DFT results

formula & symmetry & system & functional & average DOS within approximately ±0.2 eV of the Fermi level [states/eV per atom] & mean magnitude of the group velocity on the Fermi surface [10⁵ m/s] \\
\hline
tetragonal Y$_2$ZrZn & P4mm & lattice fixed to that of Sc$_2$ZrZn & r2SCAN+SOC & 1.081 & 2.636 \\